Computed values

crystal; symmetry; system; method; remark; result
ε-FeSi-type NiSi(0 0 1) surface; -; 6.7 Å film; DFT-LDA; doubtful: it includes the strain energy of another functional's geometry; surface energy per unit area 1.4 J/m2
CoCuAl; F-43m; -; DFT (PBEsol); -; "DOS within ~0.4 eV of E_F 1.084 states/eV per atom; largest single-site spin moment (m_max) 0.000 μB"
BaTiO3; Pm; Sr_Ba, 1 in 6; PW91; doubtful: it includes the strain energy of another functional's geometry; energy of substitution -0.1 eV
2H-WTe2; P63/mmc; sheet, 1 layer; SCAN; -; ionization energy 4.8 eV
ordered YIn0.5Al0.5O3; R3; -; DFT (PBEsol); -; enthalpy of formation -3.0 eV per atom
NaCdO2; R-3m; Mn_Cd, 25% Mn; PW91; doubtful; "DOS within ~0.4 eV of E_F 0.445 states/eV per atom; spin polarisation near the Fermi level 55.50 %"
Cd2SnO4(0 1 0) surface; Pbam; 14.9 Å film; SevenNet-0 (machine-learned potential); -; surface energy per unit area 0.7 J/m2
CrAu4(1 1 0) surface; I4/m; 13.8 Å film; DFT (PBE); -; "DOS within ~0.2 eV of E_F 0.465 states/eV per atom; spin polarisation near the Fermi level 32.26 %"
ordered W0.6Mo0.4Si2(0 0 1) surface; C2/m; 14.8 Å film; DFT (PBEsol); -; vacuum work function 5.1 eV
LaZnSbO(1 0 0) surface; P4/nmm; 8.4 Å film; r2SCAN meta-GGA; -; computed minimum direct band gap 0.764 eV
rutile IrO2(0 0 1) surface; -; 4.7 Å film; PET-OMat-S (machine-learned potential); -; surface energy per unit area 2.5 J/m2
wurtzite BN; -; Ge_B, 1 in 18; MACE-MPA-0 (machine-learned potential); -; energy of substitution 7.2 eV